Calculated properties

- VNbCo6 (No. 187), on the lattice of VCrCo6: HISS density of states within about 0.2 eV of the Fermi energy 0.345 states/eV per atom
- NbMoN2 (No. 164): WC density of states within about 0.2 eV of the Fermi energy 0.407 states/eV per atom, ⟨vF⟩ 5.938 10⁵ m/s
- Ni3CuInBi (P3m1): HSE06 density of states within about 0.2 eV of the Fermi energy 0.296 states/eV per atom
- Pt3Pd2Cu (No. 164), at 9 GPa: PBEsol density of states within about 0.2 eV of the Fermi energy 1.449 states/eV per atom
- V2Pt6B (No. 225): WC density of states within about 0.2 eV of the Fermi energy 0.979 states/eV per atom, spin polarisation of the electronic states near the Fermi level 96.29 %, largest on-site spin moment 2.185 Bohr magnetons
- Cd2Hg2S3Te (Pmmm): HSE06 density of states within about 0.2 eV of the Fermi energy 0.098 states/eV per atom
- AlTa4W5 (No. 123): WC density of states within about 0.2 eV of the Fermi energy 0.730 states/eV per atom
- NbAu5 (Cmmm), +1% biaxial strain in the (001) plane: LDA density of states within about 0.2 eV of the Fermi energy 0.861 states/eV per atom
- Pd2Pt2Al (No. 139), +1% uniaxial strain along [100]: LDA density of states within about 0.2 eV of the Fermi energy 0.999 states/eV per atom
- Ti3Co5 (No. 65): PBEsol density of states within about 0.2 eV of the Fermi energy 0.676 states/eV per atom, spin polarisation of the electronic states near the Fermi level -14.48 %, largest on-site spin moment 0.332 Bohr magnetons
- TiPt2S2Se4 (No. 164), -1% biaxial strain in the (0001) plane: vdW-DF-cx density of states within about 0.2 eV of the Fermi energy 0.278 states/eV per atom, total energy per atom referenced to zero strain 1.715 meV/atom, average in-plane normal stress (+ tensile, − compressive) -1.523 GPa
- Hf3Ru4Zn (No. 166), +1% biaxial strain in the (0001) plane: r²SCAN density of states within about 0.2 eV of the Fermi energy 0.457 states/eV per atom, total energy per atom referenced to zero strain 3.379 meV/atom, average in-plane normal stress (+ tensile, − compressive) 3.405 GPa
- FeBr4 (No. 121): rVV10 density of states within about 0.2 eV of the Fermi energy 0.838 states/eV per atom, spin polarisation of the electronic states near the Fermi level 99.63 %, G_VRH 3.70 GPa, Young's modulus (Voigt–Reuss–Hill average) 10.27 GPa, elastic tensor component C11 17.28 GPa, elastic tensor component C12 13.13 GPa
- SrPtGa2Si (No. 107), at 10 GPa: HLE17 density of states within about 0.2 eV of the Fermi energy 0.352 states/eV per atom
- Ba2CuH6 (No. 139): TPSS density of states within about 0.2 eV of the Fermi energy 0.156 states/eV per atom
- Sr2Zn4GeSi3 (No. 115), +2% biaxial strain in the (001) plane, other dimensions held: PBEsol density of states within about 0.2 eV of the Fermi energy 0.221 states/eV per atom, total energy per atom referenced to zero strain 7.368 meV/atom, average in-plane normal stress (+ tensile, − compressive) 2.979 GPa